DFT results

Bi2FeO6 in P42/mnm by r2SCAN -> net magnetic moment 0.0 μB per atom
orthorhombic Al1 In2 Pd5 in Pbam by r2SCAN -> net magnetic moment 0.0 μB per atom
triclinic Mo6 Ni1 Te8 in P1 by r2SCAN -> net magnetic moment 0.0 μB per atom
monoclinic Au5 Pt1 in C2/m by r2SCAN -> net magnetic moment 0.0 μB per atom
half-Heusler ZrRuTe by r2SCAN -> net magnetic moment 0.0 μB per atom
tetragonal Cr1 Ge1 Li1 O4 in P4322 by r²SCAN+U+rVV10 -> net magnetic moment 0.0 μB per atom
Ca3PdGe3 in C2/m by r²SCAN+rVV10 -> net magnetic moment 0.0 μB per atom
tetragonal Ba6 Fe8 S15 in I4/m by r²SCAN+rVV10 -> net magnetic moment 0.0 μB per atom
LiNbTeO6 in R3 by r2SCAN -> net magnetic moment 0.0 μB per atom
Y15PdAu16 in Fm-3m by r2SCAN -> net magnetic moment 0.0 μB per atom
Sr2ZnGe2O7 in P-421m by r2SCAN -> net magnetic moment 0.0 μB per atom
B-type Sc2O3 by r2SCAN -> net magnetic moment 0.0 μB per atom